Relaxed structures from a DFT study of the reaction O-H* + (O)2GaEt* → (O)3Ga* + C2H6 (later ligand exchange; following O-H* + GaEt3 → O-GaEt2* + C2H6 and then O-H* + O-GaEt2* → (O)2GaEt* + C2H6; the grafted Ga is bonded to two O and one OH of the surface) on hydroxylated α-Al2O3(0001), with 15.3 bridging OH per nm²

They can include metastable forms, forms that only their symmetry keeps from distorting, and reference structures, such as a clean host or a free molecule. Many lattices were held, and may come from another functional. Learned potentials proposed many of the starting structures, and made any amorphous part.

A slab (49 Al, 4 C, 1 Ga, 30 H and 84 O atoms), relaxed in r2SCAN+rVV10 with the first 35 atoms held:
168
Lattice="12.5758 0 0 -6.2879 10.891 0 0 0 22.5" pbc="T T F"
Al 0.001 0 6
Al 8.085 1.556 6
Al 3.594 3.112 6
Al -0.897 4.668 6
Al 7.187 6.224 6
Al 2.696 7.78 6
Al -1.796 9.335 6
O 11.002 0.59 6.137
O 1.299 1.069 6.137
O 3.871 1.453 6.137
O 6.511 2.146 6.137
O 9.383 2.625 6.137
O -0.621 3.009 6.137
O 2.019 3.702 6.137
O 4.892 4.181 6.137
O 7.464 4.565 6.137
O -2.472 5.258 6.137
O 0.401 5.737 6.137
O 2.972 6.121 6.137
O 5.612 6.814 6.137
O -4.091 7.293 6.137
O -1.519 7.677 6.137
O 1.121 8.369 6.137
O 3.994 8.848 6.137
O 6.565 9.233 6.137
O -3.37 9.925 6.137
O -0.498 10.404 6.137
O 2.074 10.789 6.137
Al 5.391 1.038 7.002
Al 0.899 2.594 7.002
Al 8.984 4.149 7.002
Al 4.492 5.705 7.002
Al 0.001 7.261 7.002
Al -4.491 8.817 7.002
Al 3.594 10.373 7.002
Al 2.695 0.518 7.278
Al 10.779 2.074 7.279
Al 6.29 3.63 7.277
Al 1.796 5.191 7.279
Al -2.694 6.743 7.278
Al 5.389 8.298 7.279
Al 0.9 9.853 7.28
O 4.273 0.069 8.282
O 6.785 0.559 8.277
O 9.599 0.932 8.277
O -0.216 1.624 8.284
O 2.294 2.116 8.28
O 5.104 2.484 8.275
O 7.871 3.175 8.279
O 10.387 3.665 8.279
O 0.613 4.041 8.279
O 3.375 4.734 8.275
O 5.892 5.225 8.271
O 8.703 5.596 8.275
O -1.112 6.291 8.279
O 1.397 6.784 8.278
O 4.212 7.157 8.274
O 6.972 7.845 8.278
O -3.095 8.34 8.274
O -0.284 8.714 8.274
O 2.481 9.403 8.279
O 4.991 9.894 8.275
O -4.777 10.269 8.278
Al 3.594 3.116 9.137
Al -0.897 4.67 9.149
Al 7.191 6.219 9.147
Al -1.795 9.332 9.15
Al 6.284 10.889 9.148
Al 8.086 1.551 9.151
Al 2.7 7.785 9.166
Al 5.385 1.038 9.607
Al 0.896 2.595 9.605
Al 8.984 4.142 9.607
Al 4.497 5.71 9.598
Al 0.002 7.266 9.61
Al -4.497 8.814 9.604
Al 3.586 10.367 9.611
O 4.714 4.067 10.436
O 2.983 6.36 10.435
O -1.525 7.907 10.449
O 8.357 0.124 10.461
O 11.183 0.474 10.467
O 1.101 0.963 10.469
O 3.852 1.683 10.465
O 6.693 2.033 10.462
O 9.202 2.516 10.468
O -0.601 3.224 10.498
O 2.182 3.602 10.478
O 7.467 4.784 10.456
O -2.28 5.131 10.455
O 0.219 5.616 10.462
O 5.805 6.693 10.457
O 8.302 7.183 10.456
O 1.305 8.266 10.458
O 3.802 8.744 10.47
O 6.556 9.448 10.457
O -3.193 9.814 10.461
O -0.694 10.303 10.465
Al 2.679 0.515 11.368
Al 10.782 2.064 11.398
Al 6.294 3.626 11.38
Al 1.83 5.26 11.367
Al -2.69 6.738 11.366
Al 5.379 8.276 11.386
Al 0.898 9.852 11.386
Al 8.063 1.572 11.721
Al 3.587 3.141 11.684
Al -0.903 4.676 11.714
Al 7.172 6.236 11.714
Al -1.828 9.369 11.723
Al 6.243 10.864 11.714
Al 2.649 7.786 11.772
O 3.195 4.658 12.541
O 4.227 7.306 12.543
O -4.77 10.45 12.549
O 4.035 0.017 12.615
O 6.927 0.448 12.596
H 4.795 0.626 12.647
O 9.605 1.103 12.57
O 2.373 2.077 12.613
O 5.099 2.652 12.562
O 7.66 3.094 12.621
O -2.011 3.548 12.616
H 8.407 3.718 12.647
O 6.047 5.102 12.598
H 3.913 5.31 12.61
O 8.718 5.762 12.556
O -1.307 6.222 12.554
O 1.571 6.648 12.605
H -0.573 6.865 12.553
O 6.769 7.754 12.617
O -2.944 8.223 12.603
H 7.53 8.361 12.634
O -0.286 8.889 12.551
O 2.26 9.329 12.634
O 5.126 9.748 12.605
O -0.439 1.482 12.653
H 0.413 1.936 12.673
H 3.019 9.938 12.655
O 0.626 4.356 12.775
H 1.084 3.507 12.898
H 7.288 0.162 13.44
H 2.752 1.782 13.449
H 6.436 4.82 13.431
H -2.554 7.937 13.435
H 5.489 9.463 13.448
H 9.759 1.352 13.482
H 5.246 2.94 13.465
H -1.633 3.289 13.461
H 8.879 6.024 13.464
H 4.39 7.464 13.474
H -0.076 9.043 13.473
H -4.567 10.59 13.473
Ga 1.23 5.784 14.217
H 4.448 5.674 14.676
H -1.838 5.143 14.827
H -0.752 7.393 14.788
H 2.757 3.874 15.008
C -0.258 6.557 15.295
C 2.551 4.877 15.398
C 3.867 5.631 15.603
C -1.296 5.51 15.705
H 3.698 6.663 15.935
H -0.828 4.645 16.189
H 0.217 6.971 16.195
H 2.053 4.747 16.368
H 4.505 5.161 16.362
H -2.038 5.901 16.413

A slab (49 Al, 2 C, 1 Ga, 24 H and 84 O atoms), relaxed in r2SCAN+rVV10 with the first 35 atoms held:
160
Lattice="12.5758 0 0 -6.2879 10.891 0 0 0 22.5" pbc="T T F"
Al 0.001 0 6
Al 8.085 1.556 6
Al 3.594 3.112 6
Al -0.897 4.668 6
Al 7.187 6.224 6
Al 2.696 7.78 6
Al -1.796 9.335 6
O 11.002 0.59 6.137
O 1.299 1.069 6.137
O 3.871 1.453 6.137
O 6.511 2.146 6.137
O 9.383 2.625 6.137
O -0.621 3.009 6.137
O 2.019 3.702 6.137
O 4.892 4.181 6.137
O 7.464 4.565 6.137
O -2.472 5.258 6.137
O 0.401 5.737 6.137
O 2.972 6.121 6.137
O 5.612 6.814 6.137
O -4.091 7.293 6.137
O -1.519 7.677 6.137
O 1.121 8.369 6.137
O 3.994 8.848 6.137
O 6.565 9.233 6.137
O -3.37 9.925 6.137
O -0.498 10.404 6.137
O 2.074 10.789 6.137
Al 5.391 1.038 7.002
Al 0.899 2.594 7.002
Al 8.984 4.149 7.002
Al 4.492 5.705 7.002
Al 0.001 7.261 7.002
Al -4.491 8.817 7.002
Al 3.594 10.373 7.002
Al 2.694 0.52 7.278
Al 10.781 2.076 7.278
Al 6.288 3.632 7.278
Al 1.796 5.188 7.281
Al -2.694 6.74 7.279
Al 5.39 8.297 7.278
Al 0.9 9.853 7.277
O 4.277 0.067 8.284
O 6.786 0.558 8.28
O 9.601 0.932 8.273
O -0.214 1.622 8.276
O 2.296 2.115 8.279
O 5.103 2.485 8.28
O 7.868 3.177 8.277
O 10.382 3.67 8.276
O 0.614 4.042 8.277
O 3.375 4.735 8.276
O 5.889 5.226 8.273
O 8.699 5.597 8.275
O -1.116 6.294 8.282
O 1.395 6.785 8.276
O 4.21 7.156 8.274
O 6.974 7.844 8.28
O -3.093 8.336 8.278
O -0.287 8.715 8.275
O 2.482 9.402 8.276
O 4.994 9.894 8.274
O -4.772 10.266 8.277
Al 0.004 0.001 9.143
Al 8.09 1.558 9.142
Al 3.587 3.118 9.148
Al -1.795 9.33 9.139
Al -0.896 4.668 9.161
Al 7.188 6.217 9.151
Al 2.696 7.775 9.154
Al 5.382 1.044 9.606
Al 0.896 2.606 9.61
Al 8.984 4.151 9.607
Al 4.485 5.708 9.608
Al -0.002 7.252 9.613
Al -4.495 8.804 9.607
Al 3.599 10.366 9.596
O 8.37 0.132 10.444
O 4.71 4.071 10.45
O 1.291 8.284 10.447
O 11.185 0.469 10.459
O 1.103 0.965 10.465
O 3.86 1.678 10.469
O 6.692 2.029 10.466
O 9.195 2.518 10.46
O -0.625 3.217 10.466
O 2.196 3.598 10.478
O 7.461 4.782 10.457
O -2.288 5.135 10.462
O 0.206 5.621 10.46
O 2.97 6.352 10.45
O 5.803 6.695 10.458
O 8.307 7.178 10.467
O -1.513 7.914 10.481
O 3.806 8.742 10.459
O 6.562 9.449 10.457
O -3.191 9.822 10.453
O -0.684 10.303 10.483
Al 0.933 9.872 11.328
Al 2.679 0.525 11.371
Al 10.781 2.062 11.379
Al 6.288 3.629 11.381
Al -2.675 6.717 11.414
Al 5.389 8.28 11.386
Al 1.793 5.238 11.452
Al 8.063 1.584 11.709
Al 3.578 3.153 11.701
Al -0.922 4.673 11.733
Al 7.166 6.238 11.719
Al 2.682 7.787 11.731
Al -1.851 9.36 11.692
Al 6.249 10.873 11.707
O 4.234 7.311 12.54
O 6.957 0.421 12.612
H 4.786 0.644 12.629
O 9.598 1.086 12.56
O -0.435 1.493 12.634
H 0.389 1.998 12.616
O 2.401 2.044 12.614
O 5.103 2.638 12.561
O 7.657 3.091 12.624
O 10.538 3.517 12.608
H 8.407 3.713 12.645
O 3.177 4.641 12.612
O 6.041 5.1 12.602
O 8.694 5.751 12.565
O -1.341 6.186 12.61
O 1.58 6.703 12.573
O 6.77 7.762 12.62
O -2.967 8.235 12.586
H 7.534 8.365 12.624
O 2.265 9.331 12.598
O 5.129 9.757 12.6
H 3.025 9.941 12.631
O -4.77 10.446 12.553
O -2.231 10.888 12.62
O 0.608 4.348 12.653
H 3.885 5.3 12.694
O -0.313 8.919 12.682
H 1.058 3.58 13.011
H 7.459 0.132 13.382
H 2.794 1.759 13.446
H -1.63 3.265 13.441
H 6.441 4.821 13.43
Ga 0.042 7.053 13.435
H -0.254 9.538 13.421
H 5.503 9.463 13.435
H 9.762 1.379 13.457
H 5.256 2.935 13.46
H 8.91 5.948 13.477
H 4.364 7.478 13.474
H -2.706 8.016 13.484
H -4.607 10.664 13.471
H -1.836 8.717 15.317
C -0.125 7.347 15.365
H -2.277 7.011 15.48
H 0.607 8.101 15.675
C -1.538 7.766 15.776
H 0.16 6.422 15.877
H -1.642 7.901 16.859

A slab (49 Al, 2 C, 1 Ga, 24 H and 84 O atoms), relaxed in r2SCAN+rVV10 with the first 35 atoms held:
160
Lattice="12.5758 0 0 -6.2879 10.891 0 0 0 22.5" pbc="T T F"
Al 0.001 0 6
Al 8.085 1.556 6
Al 3.594 3.112 6
Al -0.897 4.668 6
Al 7.187 6.224 6
Al 2.696 7.78 6
Al -1.796 9.335 6
O 11.002 0.59 6.137
O 1.299 1.069 6.137
O 3.871 1.453 6.137
O 6.511 2.146 6.137
O 9.383 2.625 6.137
O -0.621 3.009 6.137
O 2.019 3.702 6.137
O 4.892 4.181 6.137
O 7.464 4.565 6.137
O -2.472 5.258 6.137
O 0.401 5.737 6.137
O 2.972 6.121 6.137
O 5.612 6.814 6.137
O -4.091 7.293 6.137
O -1.519 7.677 6.137
O 1.121 8.369 6.137
O 3.994 8.848 6.137
O 6.565 9.233 6.137
O -3.37 9.925 6.137
O -0.498 10.404 6.137
O 2.074 10.789 6.137
Al 5.391 1.038 7.002
Al 0.899 2.594 7.002
Al 8.984 4.149 7.002
Al 4.492 5.705 7.002
Al 0.001 7.261 7.002
Al -4.491 8.817 7.002
Al 3.594 10.373 7.002
Al 2.694 0.52 7.279
Al 10.781 2.077 7.278
Al 6.288 3.632 7.279
Al 1.796 5.188 7.281
Al -2.694 6.74 7.279
Al 5.39 8.296 7.279
Al 0.9 9.853 7.277
O 4.277 0.067 8.285
O 6.785 0.558 8.28
O 9.601 0.932 8.273
O -0.214 1.622 8.277
O 2.296 2.115 8.28
O 5.103 2.485 8.28
O 7.868 3.177 8.277
O 10.382 3.67 8.277
O 0.614 4.042 8.278
O 3.376 4.735 8.277
O 5.889 5.225 8.274
O 8.699 5.598 8.275
O -1.116 6.294 8.282
O 1.395 6.784 8.276
O 4.21 7.156 8.274
O 6.973 7.844 8.28
O -3.093 8.336 8.279
O -0.287 8.715 8.275
O 2.482 9.402 8.276
O 4.994 9.894 8.274
O -4.772 10.266 8.277
Al 0.004 0.001 9.143
Al 8.09 1.557 9.142
Al 3.587 3.118 9.148
Al -1.795 9.329 9.139
Al -0.896 4.668 9.161
Al 7.188 6.216 9.152
Al 2.696 7.775 9.153
Al 5.382 1.044 9.606
Al 0.896 2.606 9.611
Al 8.983 4.151 9.607
Al 4.485 5.708 9.609
Al -0.002 7.252 9.613
Al -4.495 8.804 9.607
Al 3.599 10.366 9.596
O 8.369 0.133 10.443
O 2.971 6.352 10.449
O 1.291 8.285 10.444
O 11.185 0.47 10.459
O 1.103 0.965 10.465
O 3.859 1.678 10.469
O 6.692 2.029 10.466
O 9.195 2.518 10.461
O -0.625 3.218 10.467
O 2.195 3.599 10.479
O 4.71 4.071 10.451
O 7.46 4.783 10.457
O -2.288 5.136 10.463
O 0.204 5.621 10.46
O 5.802 6.695 10.459
O 8.307 7.179 10.469
O -1.513 7.914 10.482
O 3.806 8.742 10.458
O 6.562 9.449 10.458
O -3.191 9.82 10.455
O -0.684 10.303 10.482
Al 0.933 9.873 11.326
Al 2.679 0.525 11.372
Al 10.78 2.063 11.38
Al 6.287 3.628 11.382
Al -2.676 6.718 11.413
Al 5.388 8.28 11.387
Al 1.793 5.238 11.451
Al 8.063 1.584 11.709
Al 3.578 3.154 11.702
Al -0.923 4.674 11.734
Al 7.165 6.238 11.72
Al 2.681 7.787 11.729
Al -1.849 9.361 11.692
Al 6.249 10.873 11.707
O 4.232 7.312 12.543
O 6.956 0.421 12.611
H 4.786 0.646 12.628
O 9.598 1.085 12.559
O -0.435 1.495 12.633
H 0.388 2.001 12.613
O 2.401 2.043 12.615
O 5.103 2.638 12.562
O 7.657 3.091 12.624
O 10.536 3.518 12.607
H 8.407 3.712 12.643
O 3.176 4.641 12.614
O 6.04 5.1 12.602
O 8.694 5.753 12.563
O -1.344 6.187 12.616
O 1.577 6.704 12.564
O 6.768 7.762 12.621
O -2.964 8.237 12.593
H 7.531 8.366 12.627
O 2.266 9.332 12.594
O 5.129 9.759 12.601
H 3.026 9.941 12.627
O -4.77 10.446 12.553
O -2.231 10.889 12.619
O 0.607 4.35 12.653
H 3.884 5.3 12.695
O -0.312 8.92 12.682
H 1.056 3.585 13.021
H 7.455 0.132 13.383
H 2.794 1.758 13.446
H -1.637 3.267 13.443
H 6.436 4.823 13.433
Ga 0.04 7.051 13.438
H -0.254 9.536 13.423
H 5.502 9.465 13.436
H 9.765 1.362 13.461
H 5.258 2.932 13.461
H 8.915 5.928 13.477
H 4.356 7.489 13.476
H -2.68 8.002 13.479
H -4.606 10.663 13.471
H 1.85 8.648 15.328
C 0.095 7.346 15.374
H 2.223 6.952 15.565
H -0.632 8.119 15.66
C 1.505 7.736 15.827
H -0.231 6.429 15.878
H 1.566 7.9 16.908

A slab (49 Al, 2 C, 1 Ga, 24 H and 84 O atoms), relaxed in r2SCAN+rVV10 with the first 35 atoms held:
160
Lattice="12.5758 0 0 -6.2879 10.891 0 0 0 22.5" pbc="T T F"
Al 0.001 0 6
Al 8.085 1.556 6
Al 3.594 3.112 6
Al -0.897 4.668 6
Al 7.187 6.224 6
Al 2.696 7.78 6
Al -1.796 9.335 6
O 11.002 0.59 6.137
O 1.299 1.069 6.137
O 3.871 1.453 6.137
O 6.511 2.146 6.137
O 9.383 2.625 6.137
O -0.621 3.009 6.137
O 2.019 3.702 6.137
O 4.892 4.181 6.137
O 7.464 4.565 6.137
O -2.472 5.258 6.137
O 0.401 5.737 6.137
O 2.972 6.121 6.137
O 5.612 6.814 6.137
O -4.091 7.293 6.137
O -1.519 7.677 6.137
O 1.121 8.369 6.137
O 3.994 8.848 6.137
O 6.565 9.233 6.137
O -3.37 9.925 6.137
O -0.498 10.404 6.137
O 2.074 10.789 6.137
Al 5.391 1.038 7.002
Al 0.899 2.594 7.002
Al 8.984 4.149 7.002
Al 4.492 5.705 7.002
Al 0.001 7.261 7.002
Al -4.491 8.817 7.002
Al 3.594 10.373 7.002
Al 2.694 0.52 7.279
Al 10.781 2.076 7.278
Al 6.288 3.632 7.278
Al 1.796 5.188 7.281
Al -2.694 6.74 7.279
Al 5.39 8.297 7.278
Al 0.899 9.853 7.277
O 4.277 0.067 8.284
O 6.785 0.557 8.28
O 9.601 0.932 8.273
O -0.215 1.622 8.277
O 2.296 2.115 8.279
O 5.103 2.485 8.28
O 7.868 3.177 8.277
O 10.382 3.67 8.277
O 0.614 4.042 8.277
O 3.376 4.734 8.276
O 5.889 5.226 8.273
O 8.699 5.598 8.275
O -1.116 6.294 8.282
O 1.395 6.785 8.276
O 4.21 7.156 8.274
O 6.973 7.844 8.28
O -3.093 8.336 8.279
O -0.287 8.715 8.275
O 2.482 9.402 8.276
O 4.994 9.894 8.274
O -4.772 10.266 8.277
Al 0.004 0.001 9.143
Al 8.089 1.557 9.142
Al 3.587 3.118 9.149
Al -1.795 9.329 9.139
Al -0.896 4.668 9.161
Al 7.188 6.217 9.152
Al 2.696 7.776 9.153
Al 5.382 1.044 9.606
Al 0.896 2.606 9.611
Al 8.983 4.151 9.607
Al 4.485 5.708 9.608
Al -0.002 7.252 9.613
Al -4.496 8.804 9.607
Al 3.599 10.366 9.596
O 8.37 0.133 10.443
O 2.971 6.352 10.449
O 1.291 8.286 10.444
O 11.185 0.469 10.459
O 1.103 0.965 10.465
O 3.859 1.678 10.469
O 6.692 2.029 10.466
O 9.195 2.518 10.46
O -0.625 3.218 10.466
O 2.195 3.598 10.479
O 4.71 4.071 10.45
O 7.46 4.782 10.457
O -2.288 5.135 10.462
O 0.204 5.621 10.46
O 5.802 6.696 10.459
O 8.307 7.179 10.468
O -1.514 7.913 10.482
O 3.806 8.742 10.458
O 6.562 9.449 10.458
O -3.191 9.82 10.455
O -0.684 10.303 10.483
Al 0.934 9.873 11.327
Al 2.679 0.525 11.372
Al 10.781 2.063 11.379
Al 6.288 3.629 11.382
Al -2.676 6.718 11.413
Al 5.388 8.28 11.387
Al 1.792 5.238 11.451
Al 8.063 1.584 11.709
Al 3.578 3.154 11.702
Al -0.923 4.673 11.734
Al 7.165 6.238 11.72
Al 2.681 7.787 11.729
Al -1.849 9.361 11.693
Al 6.248 10.873 11.707
O 4.232 7.312 12.542
O 6.955 0.421 12.611
H 4.787 0.644 12.629
O 9.598 1.086 12.559
O -0.434 1.495 12.633
H 0.39 2 12.613
O 2.401 2.043 12.615
O 5.103 2.638 12.561
O 7.656 3.091 12.624
O 10.537 3.517 12.607
H 8.407 3.712 12.643
O 3.176 4.641 12.613
O 6.039 5.099 12.602
O 8.694 5.752 12.563
O -1.345 6.186 12.615
O 1.577 6.704 12.564
O 6.768 7.762 12.621
O -2.965 8.236 12.593
H 7.531 8.365 12.628
O 2.265 9.332 12.595
O 5.128 9.758 12.601
H 3.025 9.942 12.628
O -4.77 10.446 12.553
O -2.231 10.888 12.619
O 0.606 4.35 12.653
H 3.884 5.3 12.694
O -0.313 8.918 12.684
H 1.054 3.583 13.018
H 7.452 0.134 13.385
H 2.794 1.758 13.446
H -1.634 3.266 13.442
H 6.436 4.822 13.432
Ga 0.039 7.05 13.437
H -0.257 9.534 13.425
H 5.5 9.464 13.437
H 9.763 1.373 13.459
H 5.258 2.932 13.46
H 8.913 5.93 13.477
H 4.356 7.487 13.475
H -2.681 8.001 13.479
H -4.607 10.664 13.471
H 1.811 8.686 15.335
C 0.091 7.336 15.374
H 2.229 6.998 15.553
H -0.655 8.086 15.668
C 1.492 7.76 15.824
H -0.207 6.405 15.87
H 1.553 7.915 16.907

A slab (49 Al, 2 C, 1 Ga, 24 H and 84 O atoms), relaxed in r2SCAN+rVV10 with the first 35 atoms held:
160
Lattice="12.5758 0 0 -6.2879 10.891 0 0 0 22.5" pbc="T T F"
Al 0.001 0 6
Al 8.085 1.556 6
Al 3.594 3.112 6
Al -0.897 4.668 6
Al 7.187 6.224 6
Al 2.696 7.78 6
Al -1.796 9.335 6
O 11.002 0.59 6.137
O 1.299 1.069 6.137
O 3.871 1.453 6.137
O 6.511 2.146 6.137
O 9.383 2.625 6.137
O -0.621 3.009 6.137
O 2.019 3.702 6.137
O 4.892 4.181 6.137
O 7.464 4.565 6.137
O -2.472 5.258 6.137
O 0.401 5.737 6.137
O 2.972 6.121 6.137
O 5.612 6.814 6.137
O -4.091 7.293 6.137
O -1.519 7.677 6.137
O 1.121 8.369 6.137
O 3.994 8.848 6.137
O 6.565 9.233 6.137
O -3.37 9.925 6.137
O -0.498 10.404 6.137
O 2.074 10.788 6.137
Al 5.39 1.038 7.002
Al 0.899 2.594 7.002
Al 8.984 4.149 7.002
Al 4.492 5.705 7.002
Al 0.001 7.261 7.002
Al -4.49 8.817 7.002
Al 3.594 10.373 7.002
Al 2.694 0.52 7.279
Al 10.781 2.076 7.278
Al 6.288 3.633 7.278
Al 1.796 5.188 7.282
Al -2.694 6.74 7.28
Al 5.39 8.297 7.278
Al 0.899 9.853 7.277
O 4.277 0.067 8.285
O 6.786 0.558 8.28
O 9.601 0.932 8.273
O -0.214 1.622 8.277
O 2.296 2.115 8.28
O 5.103 2.486 8.28
O 7.868 3.177 8.277
O 10.382 3.67 8.276
O 0.614 4.042 8.278
O 3.375 4.735 8.277
O 5.889 5.226 8.273
O 8.7 5.598 8.275
O -1.116 6.294 8.283
O 1.395 6.785 8.276
O 4.21 7.156 8.275
O 6.974 7.844 8.28
O -3.092 8.336 8.279
O -0.286 8.715 8.275
O 2.482 9.402 8.277
O 4.994 9.894 8.274
O -4.772 10.266 8.277
Al 0.005 0.001 9.143
Al 8.09 1.558 9.142
Al 3.587 3.118 9.148
Al -1.794 9.33 9.14
Al -0.896 4.668 9.161
Al 7.188 6.217 9.152
Al 2.696 7.776 9.154
Al 5.383 1.044 9.606
Al 0.896 2.606 9.611
Al 8.984 4.151 9.607
Al 4.485 5.709 9.609
Al -0.002 7.252 9.614
Al -4.495 8.804 9.607
Al 3.599 10.366 9.597
O 8.37 0.133 10.444
O 1.291 8.285 10.447
O 11.185 0.47 10.459
O 1.103 0.965 10.465
O 3.86 1.678 10.469
O 6.692 2.029 10.467
O 9.195 2.518 10.46
O -0.625 3.217 10.467
O 2.196 3.598 10.479
O 4.71 4.071 10.45
O 7.461 4.782 10.457
O -2.287 5.135 10.462
O 0.206 5.622 10.46
O 2.971 6.352 10.451
O 5.803 6.696 10.458
O 8.307 7.178 10.467
O -1.513 7.914 10.481
O 3.806 8.742 10.459
O 6.563 9.449 10.457
O -3.19 9.822 10.453
O -0.683 10.303 10.483
Al 0.934 9.873 11.328
Al 2.679 0.525 11.372
Al 10.781 2.062 11.379
Al 6.288 3.629 11.382
Al -2.675 6.718 11.414
Al 5.39 8.281 11.386
Al 1.793 5.238 11.452
Al 8.063 1.584 11.709
Al 3.578 3.153 11.701
Al -0.922 4.673 11.734
Al 7.166 6.238 11.719
Al 2.683 7.788 11.731
Al -1.85 9.36 11.693
Al 6.249 10.874 11.707
O 4.235 7.312 12.541
O 6.956 0.421 12.611
H 4.787 0.644 12.629
O 9.598 1.087 12.56
O -0.434 1.494 12.634
H 0.388 2.001 12.614
O 2.402 2.043 12.615
O 5.104 2.638 12.562
O 7.657 3.091 12.624
O 10.537 3.517 12.608
H 8.407 3.713 12.645
O 3.177 4.64 12.613
O 6.041 5.1 12.603
O 8.694 5.751 12.565
O -1.342 6.186 12.61
O 1.582 6.703 12.573
O 6.77 7.762 12.62
O -2.967 8.236 12.586
H 7.534 8.365 12.626
O 2.265 9.332 12.598
O 5.129 9.758 12.6
H 3.025 9.942 12.631
O -4.769 10.447 12.553
O -2.23 10.888 12.62
O 0.608 4.349 12.653
H 3.885 5.299 12.694
O -0.313 8.919 12.683
H 1.058 3.584 13.019
H 7.458 0.133 13.383
H 2.798 1.756 13.445
H -1.63 3.265 13.441
H 6.442 4.821 13.431
Ga 0.043 7.052 13.433
H -0.253 9.538 13.422
H 5.502 9.464 13.435
H 9.761 1.379 13.458
H 5.255 2.937 13.46
H 8.911 5.945 13.477
H 4.364 7.478 13.474
H -2.707 8.017 13.484
H -4.608 10.668 13.471
H -1.819 8.728 15.327
C -0.124 7.338 15.365
H -2.28 7.026 15.471
H 0.616 8.081 15.683
C -1.533 7.768 15.777
H 0.149 6.405 15.868
H -1.639 7.892 16.861

A slab (49 Al, 2 C, 1 Ga, 24 H and 84 O atoms), relaxed in r2SCAN+rVV10 with the first 35 atoms held:
160
Lattice="12.5758 0 0 -6.2879 10.891 0 0 0 25" pbc="T T F"
Al 0.001 0 6
Al 8.085 1.556 6
Al 3.594 3.112 6
Al -0.897 4.668 6
Al 7.187 6.224 6
Al 2.696 7.78 6
Al -1.796 9.335 6
O 11.002 0.59 6.137
O 1.299 1.069 6.137
O 3.871 1.453 6.137
O 6.511 2.146 6.137
O 9.383 2.625 6.137
O -0.621 3.009 6.137
O 2.019 3.702 6.137
O 4.892 4.181 6.137
O 7.464 4.565 6.137
O -2.472 5.258 6.137
O 0.401 5.737 6.137
O 2.972 6.121 6.137
O 5.612 6.814 6.137
O -4.091 7.293 6.137
O -1.519 7.677 6.137
O 1.121 8.369 6.137
O 3.994 8.848 6.137
O 6.565 9.233 6.137
O -3.37 9.925 6.137
O -0.498 10.404 6.137
O 2.074 10.788 6.137
Al 5.39 1.038 7.002
Al 0.899 2.594 7.002
Al 8.984 4.149 7.002
Al 4.492 5.705 7.002
Al 0.001 7.261 7.002
Al -4.49 8.817 7.002
Al 3.594 10.373 7.002
Al 2.694 0.52 7.278
Al 10.781 2.076 7.278
Al 6.288 3.633 7.278
Al 1.796 5.188 7.282
Al -2.694 6.74 7.279
Al 5.39 8.297 7.278
Al 0.899 9.853 7.277
O 4.277 0.067 8.284
O 6.786 0.558 8.28
O 9.601 0.932 8.273
O -0.214 1.622 8.277
O 2.296 2.115 8.279
O 5.103 2.486 8.28
O 7.868 3.177 8.277
O 10.382 3.67 8.276
O 0.614 4.042 8.277
O 3.376 4.735 8.277
O 5.889 5.226 8.273
O 8.7 5.598 8.275
O -1.116 6.294 8.282
O 1.395 6.785 8.276
O 4.21 7.156 8.275
O 6.974 7.844 8.28
O -3.092 8.336 8.278
O -0.286 8.715 8.275
O 2.482 9.402 8.277
O 4.994 9.894 8.274
O -4.772 10.266 8.277
Al 0.005 0.002 9.143
Al 8.09 1.558 9.142
Al 3.587 3.118 9.148
Al -1.794 9.33 9.139
Al -0.896 4.669 9.161
Al 7.189 6.217 9.152
Al 2.696 7.775 9.154
Al 5.383 1.044 9.606
Al 0.896 2.606 9.611
Al 8.984 4.152 9.607
Al 4.485 5.708 9.608
Al -0.002 7.252 9.613
Al -4.495 8.804 9.607
Al 3.599 10.366 9.597
O 8.37 0.133 10.444
O 4.711 4.071 10.45
O 1.292 8.285 10.447
O 11.185 0.47 10.459
O 1.103 0.966 10.464
O 3.86 1.678 10.469
O 6.692 2.029 10.467
O 9.195 2.518 10.46
O -0.625 3.218 10.466
O 2.196 3.598 10.478
O 7.461 4.783 10.457
O -2.287 5.135 10.461
O 0.206 5.622 10.459
O 2.971 6.353 10.45
O 5.804 6.696 10.458
O 8.307 7.178 10.467
O -1.513 7.915 10.48
O 3.806 8.742 10.459
O 6.563 9.45 10.457
O -3.19 9.822 10.452
O -0.683 10.303 10.482
Al 0.934 9.872 11.328
Al 2.679 0.526 11.371
Al 10.781 2.063 11.378
Al 6.288 3.629 11.382
Al -2.674 6.718 11.413
Al 5.39 8.281 11.386
Al 1.794 5.238 11.45
Al 8.064 1.584 11.71
Al 3.579 3.154 11.701
Al -0.922 4.674 11.732
Al 7.166 6.238 11.719
Al 2.684 7.788 11.731
Al -1.851 9.362 11.691
Al 6.25 10.874 11.707
O 4.235 7.312 12.541
O 6.958 0.421 12.612
H 4.787 0.645 12.629
O 9.598 1.088 12.561
O -0.434 1.495 12.633
H 0.389 2.001 12.613
O 2.401 2.044 12.613
O 5.103 2.639 12.563
O 7.657 3.092 12.624
O 10.538 3.518 12.608
H 8.407 3.714 12.644
O 3.177 4.641 12.611
O 6.041 5.1 12.603
O 8.695 5.752 12.565
O -1.341 6.187 12.608
O 1.582 6.703 12.572
O 6.77 7.763 12.619
O -2.967 8.236 12.585
H 7.534 8.366 12.624
O 2.266 9.331 12.599
O 5.13 9.758 12.599
H 3.025 9.941 12.631
O -4.769 10.447 12.553
O -2.23 10.889 12.619
O 0.608 4.349 12.651
H 3.885 5.3 12.693
O -0.312 8.921 12.68
H 1.059 3.583 13.014
H 7.46 0.131 13.383
H 2.795 1.758 13.444
H -1.628 3.265 13.44
H 6.442 4.821 13.43
Ga 0.044 7.056 13.431
H -0.253 9.539 13.419
H 5.502 9.465 13.435
H 9.761 1.383 13.458
H 5.254 2.939 13.46
H 8.913 5.945 13.476
H 4.365 7.479 13.474
H -2.707 8.018 13.483
H -4.606 10.666 13.471
H -1.821 8.741 15.312
C -0.127 7.351 15.36
H -2.283 7.039 15.456
H 0.611 8.098 15.674
C -1.538 7.782 15.765
H 0.147 6.422 15.871
H -1.649 7.907 16.848
